Simulation summary

Q: What does BEEF-vdW give for Ag2HgSnSe3S (Cm)?
A: The formation energy referenced to the I4̄2m phases of Ag₂HgSnS₄ and Ag₂HgSnSe₄ is 0.990 meV atom⁻¹.